Q: What does r²SCAN+rVV10 give for defective SrHfO3 in the perovskite structure with 1 O vacancy and 2 Sr-site Na per 8 f.u. (most stable configuration found, stress-free, Pm symmetry, pseudocubic setting (a ≤ b ≤ c)) (remark: this method missed its lab check; its force constants are noisier than usual)?
A: The frequency of the a-polarised soft phonon is 72 cm⁻¹, the ω_soft (E ∥ b) is 211 cm⁻¹, the wavenumber of the soft transverse optical phonon polarised along c is 95 cm⁻¹, the soft-mode fraction of the ionic dielectric constant along a is 0.12, the soft-mode fraction of the ionic dielectric constant along b is 0.10 and the fractional soft-mode contribution to ε_ion along c is 0.12.

Q: What does PBEsol give for a (100) superlattice of anatase TiO2 and ZrO2 (2 and 2 cation planes in turn, stress-free, space group P2/c, the ideal anatase cell's axes) (remark: the same calculation in r2SCAN+rVV10 missed its lab check)?
A: The frequency of the a-polarised soft phonon is 245 cm⁻¹, the ω_soft (E ∥ b) is 191 cm⁻¹, the wavenumber of the soft transverse optical phonon polarised along c is 191 cm⁻¹, the soft-mode fraction of the ionic dielectric constant along a is 0.28, the soft-mode fraction of the ionic dielectric constant along b is 0.42 and the fractional soft-mode contribution to ε_ion along c is 0.36.

Q: What does PBEsol give for rock-salt MgO with 6 Be for Mg in 16 formula units (one quasi-random cell, stress-free, space group P1, pseudocubic axes a ≤ b ≤ c) (remark: the same calculation in r2SCAN+rVV10 missed its lab check; the rock-salt cell is probably only metastable; the rock-salt cell is far from its ideal form)?
A: The frequency of the a-polarised soft phonon is 536 cm⁻¹, the ω_soft (E ∥ b) is 677 cm⁻¹, the wavenumber of the soft transverse optical phonon polarised along c is 133 cm⁻¹, the soft-mode fraction of the ionic dielectric constant along a is 0.10 and the soft-mode fraction of the ionic dielectric constant along b is 0.13.

Q: What does LDA give for rutile TiO2 with 1 Ti replaced by Zn and 2 interstitial hydrogen in a supercell of 16 formula units (most stable configuration found, fully relaxed, P-1 symmetry, ideal rutile axes, a ≤ b) (remark: the same calculation in r2SCAN+rVV10 missed its lab check; the rutile cell can't hold a distortion that may lower it; functionals disagree on whether it's polar; undoped rutile TiO2 comes out much too soft)?
A: The frequency of the a-polarised soft phonon is 179 cm⁻¹, the ω_soft (E ∥ b) is 141 cm⁻¹, the wavenumber of the soft transverse optical phonon polarised along c is 71 cm⁻¹, the soft-mode fraction of the ionic dielectric constant along a is 0.37, the soft-mode fraction of the ionic dielectric constant along b is 0.20 and the fractional soft-mode contribution to ε_ion along c is 0.19.

Q: What does LDA give for SrTiO3 in the perovskite structure with 1 Bi and 1 Sc substituting for Sr and Ti, respectively, per 8 f.u. (one quasi-random cell, stress-free, space group R3, pseudocubic axes a ≤ b ≤ c) (remark: the same calculation in r2SCAN+rVV10 missed its lab check; the cell is polar, so this may be a frozen ferroelectric's response; omits the quantum motion that keeps real SrTiO3 non-polar)?
A: The frequency of the a-polarised soft phonon is 55 cm⁻¹, the ω_soft (E ∥ b) is 55 cm⁻¹, the wavenumber of the soft transverse optical phonon polarised along c is 55 cm⁻¹, the soft-mode fraction of the ionic dielectric constant along a is 0.13, the soft-mode fraction of the ionic dielectric constant along b is 0.13 and the fractional soft-mode contribution to ε_ion along c is 0.13.

Q: What does LDA give for (Sc, Cl) co-doped anatase TiO2 (1 Sc_Ti + 1 Cl_O in 16 f.u.) (zero-stress geometry in Pm, lowest-energy atomic arrangement found, directions of the perfect anatase cell, taking a ≤ b) (remark: the same calculation in r2SCAN+rVV10 missed its lab check; the cell is polar, so this may be a frozen ferroelectric's response)?
A: The frequency of the a-polarised soft phonon is 164 cm⁻¹, the ω_soft (E ∥ b) is 233 cm⁻¹, the wavenumber of the soft transverse optical phonon polarised along c is 325 cm⁻¹, the soft-mode fraction of the ionic dielectric constant along a is 0.11, the soft-mode fraction of the ionic dielectric constant along b is 0.31 and the fractional soft-mode contribution to ε_ion along c is 0.12.

Q: What does LDA give for anatase TiO2 with 2 Y for Ti and 1 W for Ti in 16 formula units (lowest arrangement found, stress-free, space group P1, the ideal anatase cell's axes a ≤ b) (remark: the same calculation in r2SCAN+rVV10 missed its lab check; the cell is polar, so this may be a frozen ferroelectric's response)?
A: The frequency of the a-polarised soft phonon is 245 cm⁻¹, the ω_soft (E ∥ b) is 249 cm⁻¹, the wavenumber of the soft transverse optical phonon polarised along c is 287 cm⁻¹, the soft-mode fraction of the ionic dielectric constant along a is 0.25, the soft-mode fraction of the ionic dielectric constant along b is 0.41 and the fractional soft-mode contribution to ε_ion along c is 0.10.

Q: What does r²SCAN+rVV10 give for a (111)-stacked superlattice of perovskite-structured BaTiO3 and BaSnO3 (1 and 1 cation planes in turn, stress-free, space group Fm-3m, pseudocubic axes a ≤ b ≤ c) (remark: this method missed its lab check)?
A: The frequency of the a-polarised soft phonon is 154 cm⁻¹, the ω_soft (E ∥ b) is 154 cm⁻¹, the wavenumber of the soft transverse optical phonon polarised along c is 154 cm⁻¹, the soft-mode fraction of the ionic dielectric constant along a is 0.16, the soft-mode fraction of the ionic dielectric constant along b is 0.16 and the fractional soft-mode contribution to ε_ion along c is 0.16.